Formula	Space group	System	Theory	Remark	Lowest plasmon resonance energy (max-conductivity or avg. polarization) [eV]
HfMg2N6Zr3	P-1	-	r2SCAN, for the best-conducting or the mean polarisation	-	2.11
PrYTe2	R-3m	-	r2SCAN+rVV10, for the best-conducting or the mean polarisation	above a zero of ε1 at 2.24 eV that is too damped to count	15.60
AgBa	Cmcm	-	r2SCAN, for the best-conducting or the mean polarisation	above a zero of ε1 at 4.19 eV that is too damped to count	7.46
AlHf4S4Se4	F-43m	-	r2SCAN+rVV10, for the best-conducting or the mean polarisation	above a zero of ε1 at 0.38 eV that is too damped to count	0.81
RbBa3Ca12Nb16O48	Pm	-	r2SCAN, for the best-conducting or the mean polarisation	-	2.07
AgGeMg2PdSb	I2_12_12_1	-	r2SCAN+rVV10, for the best-conducting or the mean polarisation	-	2.14
Cu4ZnS5	P3m1	-	r2SCAN, for the best-conducting or the mean polarisation	-	1.82
SnBi8Se	Imm2	-	r2SCAN+rVV10, for the best-conducting or the mean polarisation	above a zero of ε1 at 0.11 eV that is too damped to count	13.90
Li2InAl	R-3m	-	r2SCAN, for the best-conducting or the mean polarisation	above a zero of ε1 at 0.52 eV that is too damped to count	12.37
Li16Cu5Al11	F-43m	-	r2SCAN, for the best-conducting or the mean polarisation	-	2.17
C2TaZr	R-3m	-	r2SCAN, for the best-conducting or the mean polarisation	above a zero of ε1 at 1.88 eV that is too damped to count	17.61
Ca3Cu5O10Y2	P4/mmm	wavelength: 633, thickness: 10	r2SCAN, for the best-conducting or the mean polarisation	-	1.94
MgCoGa2	I4/mmm	-	r2SCAN+rVV10, for the best-conducting or the mean polarisation	above a zero of ε1 at 0.90 eV that is too damped to count	15.11
BaBiF	P4/nmm	-	r2SCAN+rVV10, for the best-conducting or the mean polarisation	-	3.79
Ba4LaO4	I4/m	-	r2SCAN, for the best-conducting or the mean polarisation	-	2.53
AuPtTe4	C2/m	-	r2SCAN+rVV10, for the best-conducting or the mean polarisation	above a zero of ε1 at 7.88 eV that is too damped to count	18.10
Co2Ti10N5I3	P-4m2	wavelength: 555, thickness: 200	r2SCAN, for the best-conducting or the mean polarisation	above a zero of ε1 at 1.93 eV that is too damped to count	15.66
C2Mg3N10Zr9	P31m	-	r2SCAN, for the best-conducting or the mean polarisation	above a zero of ε1 at 1.23 eV that is too damped to count	15.04
MgN4Ti3	Pm-3m	wavelength: 633, thickness: 10	PBEsol, for the best-conducting or the mean polarisation	-	1.73
C5Cl4Hf7	P-3m1	-	r2SCAN, for the best-conducting or the mean polarisation	above a zero of ε1 at 1.97 eV that is too damped to count	21.60
FeCo5Ga4	P4/mmm	-	r2SCAN, for the best-conducting or the mean polarisation	above a zero of ε1 at 1.05 eV that is too damped to count	18.01
Cu4InMg4Sn3	P-43m	-	r2SCAN, for the best-conducting or the mean polarisation	-	2.17
CaIn2Rh	Cmcm	-	r2SCAN, for the best-conducting or the mean polarisation	above a zero of ε1 at 2.57 eV that is too damped to count	12.08
AlN5Ti4	I4/mmm	-	r2SCAN, for the best-conducting or the mean polarisation	above a zero of ε1 at 2.64 eV that is too damped to count	12.65
Hg2In4MnSn2	P2/m	wavelength: 633, thickness: 10	r2SCAN, for the best-conducting or the mean polarisation	-	11.48
ZrSiSe (zirconium silicon selenide)	P4/nmm	-	r2SCAN, for the best-conducting or the mean polarisation	above a zero of ε1 at 1.05 eV that is too damped to count	19.69
Cu4Zn3Sn	Im-3m	-	r2SCAN, for the best-conducting or the mean polarisation	-	13.55
MoRe2Ti	R3m	-	r2SCAN, for the best-conducting or the mean polarisation	above a zero of ε1 at 0.46 eV that is too damped to count	15.84
N2ScTi	R-3m	-	r2SCAN+rVV10, for the best-conducting or the mean polarisation	-	1.99
MoZr4	P-1	-	r2SCAN, for the best-conducting or the mean polarisation	-	9.56
AlZn	P6_3/mmc	-	r2SCAN, for the best-conducting or the mean polarisation	-	14.30
Ba4Bi3Ga2P3	Ama2	wavelength: 555, thickness: 200	r2SCAN, for the best-conducting or the mean polarisation	above a zero of ε1 at 1.47 eV that is too damped to count	11.47